* step from cyclo[C(CH2CH2)CHCHCHCH]* and O* (initial state) to cyclo[C(CHCH2)CHCHCHCH]* and OH* (final state) on the Ru(10-11) facet: rev-vdW-DF2 (remark: this method missed its lab check; only an estimate, as no saddle converged) activation energy E_a (reference: reactants adsorbed separately) 1.11 eV
* reaction Mo((CH3)3CN)* + O* → Mo(CH3C(CH2)(CH3)N)* + OH* on Mo(111): r2SCAN+rVV10//rev-vdW-DF2 (remark: the same calculation in rev-vdW-DF2 missed its lab check) activation energy E_a (reference: reactants adsorbed separately) 1.16 eV
* surface reaction BH3(ads) + Cl(ads) → BH2(ads) + HCl(ads) on Rh(111) bearing 4.0 preadsorbed Cl per nm², simulation cell of 1.01 nm² in the surface plane: rev-vdW-DF2 (remark: this method missed its lab check on clean surfaces' barriers; only an estimate, as no saddle converged) activation energy E_a (reference: reactants adsorbed separately) 0.99 eV
* step in which adsorbed CH2CCCHCHC and adsorbed O react to give adsorbed CHCCCHCHC and adsorbed OH on Ir(211): RPBE//rev-vdW-DF2 activation energy E_a (reference: reactants adsorbed separately) 1.74 eV